Computed values

[PET-OMat-S (machine-learned potential)] Sr2Ti2Bi2OF2 (I4/mmm, no. 139), (100) surface plane, film thickness 4.1 Å: surface energy per unit area = 0.61 J/m2
[PBEsol+D3(BJ)] Al6P5Sb (C2), (100) surface, 17.7 Å film: conduction band minimum below the vacuum level = 4.54 eV
[r2SCAN+rVV10] Ti4Ir2Co (R-3m, no. 166), (0001) surface plane, film thickness 13.8 Å: density of states within about 0.2 eV of the Fermi energy = 0.592 states/eV per atom, spin polarisation of the electronic states near the Fermi level = 36.32 %, maximum local spin moment = 1.493 Bohr magnetons
[vdW-DF-cx] Li2MgZnN2 (R3m, no. 160), neutral zinc-on-nitrogen antisite defect (next to 4 Li, 3 Mg and 1 Zn), 24-atom supercell (remark: doubtful): total magnetic moment per cell = 0.445 Bohr magnetons, maximum local spin moment = 0.119 Bohr magnetons
[GGA-PBEsol] Ti2TaRu3 (Cmmm): density of states within about 0.2 eV of the Fermi energy = 0.640 states/eV per atom
[GGA-PBEsol] Ga3AlN2Sb2 (P1), neutral Sb-on-Ga antisite (site 6 of 6), 32-atom cell: density of states within about 0.4 eV of the Fermi energy = 0.230 states/eV per atom
[PBEsol+DMFT] Li2RuSnO6 (Pnn2, no. 34): theoretical E_g = 0.00 eV
[r²SCAN] francium astatide (Pm-3m, no. 221): electron effective mass m* = 0.22 m_0
[PET-OMAD-S (machine-learned potential)] Li2PdSb (F-43m, no. 216), neutral vacancy on the lithium sublattice (next to 4 Li and 4 Sb), pure-element reservoirs, 32-atom supercell: defect formation enthalpy ΔH_f = 0.90 eV
[PET-OMat-S (machine-learned potential)] CaAu2Zn5 (Immm), neutral Au-on-Zn antisite (10-fold site), 24-atom cell, from the pure elements: defect formation enthalpy ΔH_f = -0.24 eV
[GGA-PBEsol] LuAP (Imma, no. 74), neutral vacancy on the lutetium sublattice, pure-element reservoirs, 40-atom supercell: defect formation enthalpy ΔH_f = 12.49 eV
[PET-MAD-S 1.6+D3(BJ) (machine-learned potential)] KClF2 (R-3m, no. 166): E_f = -1.85 eV atom⁻¹